Calculated properties

Q: What does r2SCAN+rVV10 give for a PtSSe (Se-Pt-S from the bottom) on PtSe₂ bilayer with the PtSe₂ layer on AbC and the PtSSe layer on BcA sites (bottom-up stacking notation, uppercase anions, strained into a commensurate 1×1 cell) (remark: not checked against measurements)?
A: The calculated E_gap is 1.1 eV.

Q: What does HSE06 on r2SCAN+rVV10 geometries give for ZrO₂:In (Pca2₁, 6.25% cation-site substitution, 1.56% of O sites vacant for charge balance) (biaxially strained (+2%) (111) film, single Zr₃₀In₂O₆₃ SQS, coherent polarization reversal by exchange of the polar and nonpolar spacer layers)?
A: The calculated E_gap (at the transition state) is 5.1 eV.

Q: What does HSE06 on r2SCAN+rVV10 geometries give for NaCl-type AlN with 12.5% Zn and 12.5% Sn substitution on the cation sublattice (stress-free, Al₃₆Zn₆Sn₆N₄₈ SQS supercell, one configuration) (remark: this method missed its lab check)?
A: The calculated E_gap (counting any defect levels) is 3.8 eV.

Q: What does GGA-PBEsol give for Mg-doped layered hexagonal BeO (16.7% of cation sites, layers held flat) (stress-free, Be₄₀Mg₈O₄₈ SQS supercell, one configuration) (remark: the same calculation in HSE06 missed its lab check)?
A: The calculated E_gap (counting any defect levels) is 5.1 eV.

Task: estimate the HSE06 on r2SCAN+rVV10 geometries result for polar orthorhombic (Pca21) HfO2 with Be on 3.12% of the cation sites and compensating vacancies on 1.56% of the O sites ((111) film at 0% biaxial strain, one quasi-random Hf31BeO63 cell, uniform polarization reversal with the polar and spacer layers swapping roles) (remark: another path to the same state is lower).
Answer: calculated E_gap (at the transition state) 5.7 eV

Task: estimate the HSE06 on r2SCAN+rVV10 geometries result for polar orthorhombic (Pca21) Hf0.5Zr0.5O2 with N on 3.12% of the anion sites and compensating vacancies on 1.56% of the O sites ((111) film at -2% biaxial strain, one quasi-random Hf16Zr16O61N2 cell) (remark: not checked against measurements).
Answer: calculated E_gap (counting any defect levels) 4.7 eV

Q: What does HSE06 on r2SCAN+rVV10 geometries give for ZrO₂ (polar orthorhombic, No. 29) doped with Si and Sn on 3.12% and 3.12% of the cation sites respectively (stress-free, Zr₃₀SiSnO₆₄ SQS supercell, one configuration) (remark: not checked against measurements)?
A: The calculated E_gap (counting any defect levels) is 5.4 eV.

Task: estimate the r2SCAN+rVV10 result for perovskite BaZrO3 with 1 Sc for Zr and 1 F for O in 8 formula units (lowest arrangement found, stress-free, space group Pm) (remark: not checked against measurements; its symmetry isn't settled).
Answer: calculated E_gap 3.7 eV

Q: What does HSE give for Hf₀.₅Zr₀.₅O₂ (polar orthorhombic, No. 29) doped with Y and V on 9.38% and 9.38% of the cation sites respectively (stress-free, Hf₁₃Zr₁₃Y₃V₃O₆₄ SQS supercell, one configuration) (remark: not checked against measurements; the polar phase is strongly distorted)?
A: The calculated E_gap (counting any defect levels) is 3.8 eV.

Q: What does DD-PBE0 on r2SCAN+rVV10 geometries give for anatase-phase TiO₂ in which 3 P and 1 Li replace Ti atoms in a cell of 16 formula units (relaxed to zero stress, lowest-energy configuration sampled, SG P1) (remark: not checked against measurements)?
A: The calculated E_gap is 4.4 eV.

Task: estimate the GGA-PBEsol result for monoclinic P21/c HfO₂ with 6.25% cation-site Tm doping and 1.56% of O sites vacant for charge compensation (stress-free, Hf₃₀Tm₂O₆₃ SQS supercell, one configuration) (remark: not checked against measurements; 4f levels left out).
Answer: calculated E_gap (counting any defect levels) 3.6 eV

Q: What does HSE06 on r2SCAN+rVV10 geometries give for a bilayer of MoSiGeN4 (N-Si-N-Mo-N-Ge-N from the bottom) on MoSi2N4 in AbBcBbA CbBaBbC stacking (bottom-up stacking notation, uppercase anions, strained into a commensurate 1×1 cell) (remark: not checked against measurements)?
A: The calculated E_gap is 2.1 eV.

Q: What does HSE06 on r2SCAN+rVV10 geometries give for polar orthorhombic (Pca21) HfO2 with Mg on 6.25% of the cation sites and Ta on 12.5% of the cation sites (stress-free, one quasi-random Hf26Ta4Mg2O64 cell, uniform polarization reversal with oxygen crossing the cation planes, through Pbcm)?
A: The calculated E_gap (at the transition state) is 4.6 eV.

Task: estimate the HSE06 on r2SCAN+rVV10 geometries result for polar orthorhombic (Pca21) HfO2 with Sn on 6.25% of the cation sites ((001) film at 0% biaxial strain, one quasi-random Hf30Sn2O64 cell, lowest unconstrained path found for polarization reversal in 32 formula units).
Answer: calculated E_gap (at the transition state) 5.5 eV

Q: What does HSE06 on r2SCAN+rVV10 geometries give for perovskite CaTiO₃:La,Sc (1 La_Ca + 1 Sc_Ti per 8 f.u.) (stress-free P1 structure, one SQS configuration) (remark: not checked against measurements)?
A: The calculated E_gap is 3.9 eV.

Q: What does GGA-PBEsol give for ZrO₂ + 12.5 at.% Al (cation basis), orthorhombic Pbca, antipolar, with 3.12% of O sites empty to balance the dopant charge (in-plane lattice fixed to the polar phase's (111) plane at +2% biaxial strain, most stable orientation of this phase, one Zr₂₈Al₄O₆₂ special quasirandom structure) (remark: not checked against measurements; the antipolar phase is strongly distorted)?
A: The calculated E_gap (counting any defect levels) is 3.6 eV.

Q: What does GGA-PBEsol give for polar orthorhombic (Pca21) HfO2 with In on 6.25% of the cation sites and compensating vacancies on 1.56% of the O sites (clamped to the polar phase's (111) plane at 0% biaxial strain, in its own lowest orientation, one quasi-random Hf30In2O63 cell) (remark: not checked against measurements)?
A: The calculated E_gap (counting any defect levels) is 3.5 eV.

Task: estimate the HSE result for polar orthorhombic (Pca21) ZrO2 with Ca on 6.25% of the cation sites and Ta on 12.5% of the cation sites (stress-free, one quasi-random Zr26Ta4Ca2O64 cell) (remark: not checked against measurements).
Answer: calculated E_gap (counting any defect levels) 5.2 eV

Q: What does HSE06 on r2SCAN+rVV10 geometries give for HfO₂ (polar orthorhombic, No. 29) doped with Y and W on 6.25% and 3.12% of the cation sites respectively (stress-free, Hf₂₉Y₂WO₆₄ SQS supercell, one configuration) (remark: not checked against measurements)?
A: The calculated E_gap (counting any defect levels) is 3.9 eV.

Q: What does HSE06 on r2SCAN+rVV10 geometries give for HfO₂ (polar orthorhombic, No. 29) doped with Ca and Nb on 3.12% and 6.25% of the cation sites respectively (zero stress, one Hf₂₉Nb₂CaO₆₄ SQS supercell, best unconstrained minimum-energy path found for switching 32 f.u.)?
A: The calculated E_gap (at the transition state) is 4.7 eV.

Q: What does HSE06 on r2SCAN+rVV10 geometries give for Pca2₁ HfO₂ with 12.5% Gd on cation sites and 6.25% F on anion sites (stress-free, Hf₂₈Gd₄O₆₀F₄ SQS supercell, one configuration) (remark: not checked against measurements; 4f levels left out)?
A: The calculated E_gap (counting any defect levels) is 6.0 eV.

Task: estimate the GGA-PBEsol result for SrZrO₃ perovskite (1 Sr_Zr + 1 O vacancy per 8 f.u.) (relaxed to zero stress, lowest-energy configuration sampled, SG P1) (remark: not checked against measurements).
Answer: calculated E_gap 2.7 eV

Q: What does HSE give for the tetragonal P42/nmc phase of ZrO₂ with La (3.12% of cation sites) and Sc (3.12% of cation sites), charge-balanced by vacancies on 1.56% of the O sublattice (stress-free, Zr₃₀LaScO₆₃ SQS supercell, one configuration) (remark: not checked against measurements; the tetragonal cell is distorted, and is tetragonal only on average)?
A: The calculated E_gap (counting any defect levels) is 5.7 eV.

Task: estimate the HSE06 on r2SCAN+rVV10 geometries result for Hf₀.₅Zr₀.₅O₂:Er (Pca2₁, 6.25% cation-site substitution, 1.56% of O sites vacant for charge balance) ((001)-oriented film at -2% biaxial strain, single Hf₁₅Zr₁₅Er₂O₆₃ special quasirandom structure, lowest unconstrained polarization-switching path found for 32 formula units) (remark: 4f levels left out).
Answer: calculated E_gap (at the transition state) 5.1 eV

Q: What does HSE06 on r2SCAN+rVV10 geometries give for polar orthorhombic (Pca21) HfO2 with Al on 3.12% of the cation sites and P on 3.12% of the cation sites (stress-free, one quasi-random Hf30AlPO64 cell, uniform polarization reversal with oxygen crossing the cation planes, through Pbcm) (remark: a more distorted form of the stress-free polar phase is lower)?
A: The calculated E_gap (at the transition state) is 5.5 eV.

Q: What does HSE06 on r2SCAN+rVV10 geometries give for Hf₀.₅Zr₀.₅O₂:Sr (Pca2₁, 3.12% cation-site substitution, 1.56% of O sites vacant for charge balance) (in-plane lattice fixed to the polar phase's (001) plane at -3% biaxial strain, most stable orientation of this phase, one Zr₁₆Hf₁₅SrO₆₃ special quasirandom structure) (remark: not checked against measurements)?
A: The calculated E_gap (counting any defect levels) is 5.3 eV.

Task: estimate the HSE06 on r2SCAN+rVV10 geometries result for Pbcn-phase HfO₂ with Al and V substituting 6.25% and 6.25% of the cations, respectively (stress-free, Hf₂₈Al₂V₂O₆₄ SQS supercell, one configuration) (remark: not checked against measurements).
Answer: calculated E_gap (counting any defect levels) 3.5 eV

Task: estimate the HSE06 on r2SCAN+rVV10 geometries result for antipolar orthorhombic (Pbca) Hf0.5Zr0.5O2 with Ti on 12.5% of the cation sites (clamped to the polar phase's (111) plane at -2% biaxial strain, in its own lowest orientation, one quasi-random Hf14Zr14Ti4O64 cell) (remark: not checked against measurements).
Answer: calculated E_gap (counting any defect levels) 4.7 eV

Q: What does HSE06 on r2SCAN+rVV10 geometries give for a SnSSe (Se-Sn-S from the bottom) on HfSe₂ bilayer with the HfSe₂ layer on AbC and the SnSSe layer on BcA sites (bottom-up stacking notation, uppercase anions, strained into a commensurate 1×1 cell) (remark: not checked against measurements)?
A: The calculated E_gap is 1.1 eV.

Q: What does HSE06 on r2SCAN+rVV10 geometries give for HfO₂ (polar orthorhombic, No. 29) doped with Al and Nb on 6.25% and 6.25% of the cation sites respectively (film orientation (001), biaxial strain 0%, one Hf₂₈Al₂Nb₂O₆₄ SQS, switching path: uniform, via tetragonal) (remark: the tetragonal structure is distorted)?
A: The calculated E_gap (at the transition state) is 4.8 eV.

Q: What does HSE06 on r2SCAN+rVV10 geometries give for sphalerite-type AlN with In and Gd occupying 4.17% and 4.17% of the cation sublattice, respectively (stress-free, Al₄₄In₂Gd₂N₄₈ SQS supercell, one configuration) (remark: this method missed its lab check; 4f levels left out)?
A: The calculated E_gap (counting any defect levels) is 4.3 eV.

Q: What does HSE06 on r2SCAN+rVV10 geometries give for wurtzite AlN alloyed with Ca and Si at 16.7% and 16.7% of the cation sites, respectively ((0001)-oriented film at 0% biaxial strain, single Al₃₂Ca₈Si₈N₄₈ special quasirandom structure, lowest unconstrained polarization-switching path found for 48 formula units)?
A: The calculated E_gap (at the transition state) is 3.6 eV.